Computed values

Ir(C₂H₄)₂(acac)(ads) → Ir(C₂H₄)₂(ads) + acac(ads) on Ir(111), acac: acetylacetonate by rev-vdW-DF2 (remark: it probably has a faster way to split; DFT didn't follow the whole path) -> TS Ir···O distance (bond cleavage) 2.61 angstrom, imaginary frequency of the transition state (magnitude, rigid slab) 35 cm⁻¹, net Bader charge of the adsorbate at the transition state -0.27 e, ZPE difference between transition state and initial state -0.06 eV
non-crystalline InGaZnO₄ carrying 6.9 OH per nm² of surface, surface O atom (bonded to Ga, and to Si of the adsorbate; 0.1 Å above the adsorbate-free surface's top heavy atom) beside the adsorbed product of the step O-H* + SiH3(NiPr2) → O-SiH3* + HNiPr2, coverage 0.86 per nm² by HSE06 ΔSCF on r²SCAN+rVV10 geometries (remark: its lab check passed, but had no case like this; one small patch, and a learned potential made the glass; the surface is metastable, as it has a lower form; the product may have lower forms) -> O 1s BE (vs. E_vac of the adsorbate-free surface, one-point calibration to experiment) 536.08 eV, O 1s core-level shift with respect to the substrate line 1.54 eV
rocksalt magnesia, H interstitial complexed with a H interstitial, in its lowest form at each charge by DD-r²SCAN (remark: the pair may not be bound; not checked against measurements) -> (0/-2) defect level above the top of the valence band 7.32 eV, pressure dependence of the (0/-2) level above E_V, d(E_T − E_V)/dP 32 meV/GPa, pressure coefficient of E_C − ε(0/-2) 32 meV/GPa
HCHO on p(2×2)-O/Ru(0001), 0.25 ML O in hcp hollows, coverage 0.99 per nm², intact by rev-vdW-DF2 -> shortest interfacial C-Ru bond, adsorbate C to substrate Ru 2.14 angstrom
calcium nickel nitride [P4₂/mmc, #131], r2SCAN structure by PBEsol + Boltzmann transport with a constant mean free path (remark: the same calculation in r2SCAN missed its lab check; so anisotropic that a polycrystal's value can lie far from the mean; numerically unsure, as it hardly conducts in one direction) -> Hall carrier concentration n_H at 295 K (from the magnitude of the mean R_H) 2.76 ×10²² cm⁻³
Ru(tmm)(CO)3 adsorbed on Ru/Si-terminated CsCl-type RuSi(110), tmm: trimethylenemethane by r²SCAN+rVV10//rev-vdW-DF2 (remark: the same calculation in rev-vdW-DF2 missed its lab check on binding energies) -> harmonic Gibbs free energy of adsorption at 10 Pa and 200 °C 0.64 eV, harmonic Gibbs free energy of adsorption at 10 Pa and 300 °C 0.89 eV, harmonic Gibbs free energy of adsorption at 10 Pa and 400 °C 1.14 eV
wurtzite AlN doped with 50% Y on the cation sites, stress-free, one quasi-random Al24Y24N48 cell by r²SCAN+rVV10 (remark: not checked against measurements) -> cell length a 3.511 angstrom, c lattice parameter 5.143 angstrom
NH₂ adsorbed on the clean Pt(111) surface, coverage 0.94 per nm², intact by RPBE -> shortest interfacial N-Pt bond, adsorbate N to substrate Pt 2.09 angstrom
reaction CN* → C* + N* on Rh(111) precovered with 5.0 CH3C per nm², 1.01 nm² cell by RPBE//rev-vdW-DF2 (remark: not checked against measurements) -> Δ_rE for separately adsorbed species 0.28 eV
amorphous SiO₂ with a methylated surface, used as a model of SiOCH, having 2.8 Si-CH₃ and 1.4 OH per square nanometer, isopropoxodimethylaluminium adsorbed, 1.45 nm² cell, gas at 10 Pa by transition-state theory on r²SCAN+rVV10 (remark: not checked against measurements; one patch of a glass that a learned potential made; the slab may have a lower form) -> log10 θ_mol,eq (fractional, non-reactive) at 250 °C -5.1
Cu4 supported on (2×1)-reconstructed Si₀.₅Ge₀.₅(100) with a single H bonded to each atom of every surface dimer by r²SCAN+rVV10 (remark: this method missed its lab check; reactions weren't searched for, so a lower one may exist) -> energy of a surface-bond-breaking form relative to the ground-state intact form -1.18 eV
diamond cubic elemental silicon [Fd3̄m, #227], H interstitial complexed with a Ge substitutional, charge +1, nearly C3v symmetry by RPBE at r²SCAN's lattice (remark: the structure may be metastable in r2SCAN) -> length of the H–Si bond at the defect center in a supercell of 64 lattice sites with single-k-point sampling 1.558 angstrom
Cu (111), bare, inhibitor layer of FC6H4NH2 (bound by FC6H4NH2 → C6H5NF* + ½ H2), 1.48 nm² cell, 0.7 molecules per nm² by r²SCAN+rVV10 -> average length of the N–Cu bonds anchoring the molecules to the surface 2.00 angstrom, average length of the C–Cu bonds anchoring the molecules to the surface 2.37 angstrom, mean net Bader charge of the largest adsorbed fragment per molecule -0.46 e, dipole moment change per cell with respect to the uninhibited surface (positive end outward = positive) 0.43 e Å
bare amorphous HfO2, etch step CHF3(g) → CF2 (near the surface, with no covalent bond to it) + F (on 1 Hf) + H (on 1 O) (CHF3 breaking its C-F bond), 1.19 nm² cell by r²SCAN+rVV10 (remark: not checked against measurements; one patch of a glass that a learned potential made) -> E(TS) − E(adsorbed state) 0.56 eV, transition-state energy relative to the separated reactants -0.31 eV, E_b,rev 0.24 eV
amorphous In-Ga-Zn oxide (In:Ga:Zn = 1:2:1), O atom (bonded to 2 In, 1 Ga and 1 Zn; 3.07 Å from the defect) at an O vacancy (charge +2; the missing O was bonded to 1 Ga and 3 Zn; nearest metals Zn at 2.2 Å, Zn at 2.4 Å, Ga at 2.7 Å, Zn at 2.9 Å and In at 3.5 Å) by LAK on r²SCAN geometries (remark: such values missed their lab check; a learned potential made the glass) -> oxygen-17 quadrupolar coupling C_Q 1.45 MHz
gaseous MoCl2(OH), name: dichloro(hydroxo)molybdenum by binary-encounter-Bethe (BEB) theory on Hartree-Fock orbitals with an ωB97M-V threshold (remark: not checked against measurements; Hartree-Fock's electronic state may differ from DFT's) -> total electron ionization cross section at 70 eV 11.9 Å², total electron ionization cross section at 100 eV 11.7 Å², total electron ionization cross section at 200 eV 9.45 Å², total electron ionization cross section at 500 eV 5.62 Å², total electron ionization cross section at 1000 eV 3.42 Å²
gaseous 4-methylamino-3-penten-2-one (Hacnac), C atom (bonded to 3 H and C; C-C 1.49 Å), isolated molecule by r²SCAN on r²SCAN+rVV10 geometries -> Bader effective charge of carbon in the ground state 0.00 e, q_Bader(C) with the core hole (hole charge included) -1.12 e
Cu2O(100) with 5.6 bridging OH per nm² (a model of copper's native oxide) versus amorphous SiO2 with 4.1 OH per nm², initial uptake of tricarbonyl(trimethylenemethane)ruthenium after the inhibitor ethanol (100 Pa; a full layer wherever it stays), precursor at 10 Pa by transition-state theory on r²SCAN+rVV10 (no better than guessing on published processes) (remark: this method missed its lab check on sticking probabilities; first steps on ideal surfaces, not a film's selectivity; one patch of a glass that a learned potential made; the limits are for a further step that takes 1 s or no time; the reference surface relaxed to a lower form; the slab has a lower form; this approach missed its lab check on selectivity; uptake on oxidised Cu may be too low) -> lower limit of log10(uptake rate on oxidized Cu / uptake rate on SiO₂) at 250 °C -31.2, lower limit of log10(uptake rate on oxidized Cu / uptake rate on SiO₂) at 350 °C -26.0, log10(r_ox-Cu/r_SiO₂) upper bound (250 °C) -29.7, log10(r_ox-Cu/r_SiO₂) upper bound (350 °C) -22.7
non-crystalline Al₂O₃ with 7.2 surface OH groups per square nanometer, reaction O-H* + MoOCl4 → O-MoOCl3* + HCl at a full inhibitor layer of acetylacetone (enol) (bound by Hacac + OH* → C5H7O2* + H2O; 3.6 per nm²), 1.11 nm² cell by rev-vdW-DF2//r²SCAN+rVV10 (remark: not checked against measurements; a product has no bond to the surface, and might desorb; one patch of a glass that a learned potential made; the slab has a lower form) -> final-state energy with products adsorbed, relative to reactants at infinite separation 1.18 eV, reaction energy to the fully separated products, referenced to the separated reactants 0.21 eV
a 2-atom Cu cluster on monolayer 1T-HfS2, unreacted with the surface by rev-vdW-DF2 (remark: the same calculation in r2SCAN+rVV10 missed its lab check) -> energy of the heaped or upright form less the flat-lying form 0.78 eV
amorphous multicomponent oxide with In, Ga and Zn cations in a mole ratio of 2:1:2, H atom (neighbours Zn at 1.61 Å (which has 2 O), In at 1.83 Å (4 O); nearest O at 2.48 and 2.81 Å) at an O vacancy holding one H (charge 0; as H on metal; the missing O was bonded to 2 In and 1 Zn; nearest metals Zn at 1.8 Å, In at 2.1 Å, In at 2.4 Å, Zn at 2.9 Å and Ga at 3.6 Å) by r2SCAN meta-GGA (remark: a learned potential made the glass; this form is never the stable one in HSE06) -> spin-up minus spin-down s-electron count in the atomic PAW sphere 0.018 electrons
polar orthorhombic ZrO₂ doped with 6.25% Si (cation-site basis), dopant-ordered by filling adjacent cation planes perpendicular to the Pca2_1 c axis in turn, stress-free, Zr30Si2O64 cell, uniform polarization reversal through the tetragonal structure by DFT (PBEsol) (remark: the same calculation in r2SCAN+rVV10 missed its lab check; real films switch at far lower fields) -> intrinsic coercive field from the maximum slope of the switching path, forward 27.0 MV/cm, backward intrinsic coercive field (maximum-slope estimate from the switching path) 13.7 MV/cm
O at the asymmetric 33.6° grain boundary (-2 -13 5)/(-3 -3 2) (Σ33) in bcc Mo, lowest arrangement found, 2.86 solute atoms per nm² by r²SCAN + Landauer transport (remark: this method missed its lab check on pure metals' clean boundaries) -> increase in resistance-area product over the clean boundary 0.134 fΩ m², resistance-area product 0.972 fΩ m², mean electron reflectivity seen from the (2̄ 1̄3 5) grain 54.5 %, mean electron reflectivity seen from the (3̄ 3̄ 2) grain 53.8 %, Landauer conductance divided by cross-sectional area 0.5568 ×10¹⁵ S/m²
vapor-phase elimination of atomic F from MoHF₂ to give MoHF by CCSD(T)//ωB97X-D3(BJ) (remark: not checked against measurements) -> bond dissociation energy at 0 K 5.37 eV
hydrogen atom bound to the bare nickel(111) surface, coverage 1.20 per nm² by RPBE -> shortest interfacial H-Ni bond, adsorbate H to substrate Ni 1.72 angstrom
cyclo[C(CH₂CH₃)CH₂CH₂CHCH] adsorbate on the Si-terminated (111) surface of CoSi₂ by rev-vdW-DF2 -> sum of net atomic Bader charges over the adsorbate -0.47 e, adsorption-induced work function shift Δφ for a surface area of 1.12 nm² per adsorbate -0.56 eV, largest harmonic frequency of the adsorbed species 3091 cm⁻¹
Ge-substituted brookite TiO₂ (6 Ge replacing Ti per 8 formula units), one quasi-random cell, stress-free by DFT (PBEsol) (remark: the same calculation in r2SCAN+rVV10 missed its lab check; these methods wrongly put other TiO2 phases below rutile; the brookite cell's phonons weren't tested) -> relative phase energy E − E(rutile) 88.7 meV per formula unit
the gas-phase reaction Cu(nacnac) → Cu + nacnac, nacnac: N,N'-dimethyl-2,4-pentanediiminato by ωB97M(2)//PBE0-D3(BJ) (remark: not checked against measurements) -> BDE_298 381.3 kJ mol⁻¹
zirconium orthosilicate [I4₁/amd, #141], O-site F, with the pure elements as reservoirs by rev-vdW-DF2 with HSE06 band edges (remark: not checked against measurements) -> formation energy with the Fermi level at midgap 0.18 eV, favoured charge state with the Fermi energy at the middle of the band gap 1 e
gas-phase reaction TiCl3(NHEt) → TiCl3 + NHEt by PBE0-D3(BJ) -> reactant Ti-N distance to the leaving group 1.826 angstrom, total Mayer-Wiberg bond order to the leaving ligand 1.23, relaxed stretching force constant of the bond being broken 396 N/m, Bader fragment charge of the leaving ligand before dissociation -0.34 e, ΔE_elec for dissociation into unrelaxed fragments 348 kJ mol⁻¹
aqueous conversion of [CrCl2(H2O)3] (square pyramidal, quintet) to [CrCl2(H2O)4] (octahedral, quintet), balanced by liquid water by ωB97M-V/SMD//B3LYP-D4 with 12 explicit outer waters and a learned potential's vibrations (remark: not checked against measurements; unsure by about 10 kJ/mol) -> ΔG° at 25 °C 4.0 kJ mol⁻¹
hafnium mononitride [Fm3̄m, #225], hydrogen trapped by the hafnium vacancy, H next to 1 N, including the vacancy's formation, H taken from H2 gas, removed Hf referred to the pure element by RPBE on rescaled r²SCAN geometries (remark: not checked against measurements) -> solution energy without ZPE correction 2.28 eV, solution energy including r2SCAN zero-point energy 2.43 eV